DFT results

Q: What does HISS give for the pyroxene-type BiGaO₃ (001) surface (14.9 Å thick layer)?
A: The ionization potential is 5.87 eV.

Task: estimate the HSE06 result for the antifluorite rubidium(I) oxide (110) surface (4.7 Å thick layer).
Answer: specific surface energy 0.20 J/m^2

Q: What does HSE06 give for AgAlSeSO₈ (space group #8)?
A: The heat of formation is -1.42 eV/atom.

Q: What does HSE06 give for an arsenic-on-sulfur substitution (As(S)) (next to 1 Hf, 1 Sn and 1 Zr) in HfZrSn₂S₈ (space group #12) (1/32 substitution)?
A: The substitutional energy is 2.52 eV.

Task: estimate the PBEsol result for a tellurium-on-lutetium substitution (Te(Lu)) in fergusonite lutetium orthotantalate (space group #15) (1/4 substitution).
Answer: substitutional energy 9.42 eV

Q: What does HSE06 give for the Al₅P₂As₂Sb (11-20) surface (space group #160) (8.0 Å thick layer)?
A: The calculated band-gap energy is 1.51 eV.

Q: What does r²SCAN give for the (001) surface of K2TlBr3 (space group Immm) (13.9 Å film)?
A: The ionization potential is 5.16 eV.

Task: estimate the HSE06 result for the SnTaNbO₆ (010) surface (space group #8) (7.7 Å thick layer).
Answer: calculated smallest direct gap 3.817 eV

Q: What does vdW-DF2 give for neutral platinum on the gallium site (Pt(Ga)) (10-fold site) in BaPt₂CuGa₄ (space group #166) (pure-element reservoirs, 32-atom supercell) (remark: doubtful: it includes the strain energy of another functional's geometry)?
A: The energy of formation is -0.27 eV.

Q: What does HSE06 give for a neutral Na interstitial in K2NaInAs2 (space group C2/c) (24-atom cell, from the pure elements) (remark: doubtful: it includes the strain energy of another functional's geometry)?
A: The energy of formation is 1.34 eV.

Task: estimate the r2SCAN+rVV10 result for a neutral carbon interstitial (Cᵢ) in TiMnRuSi (space group #216) (calculated in a cell of 32 atoms).
Answer: electronic DOS in a window of about ±0.4 eV centered on the Fermi energy 0.338 states/eV per atom, spin polarisation in the vicinity of the Fermi level -57.16 %, net magnetic moment of the simulation cell (spin only) 5.958 μB and largest atomic spin magnetic moment 2.205 μB

Task: estimate the LDA result for Ge₂Sb₂Se₅ (space group #8).
Answer: heat of formation -0.21 eV/atom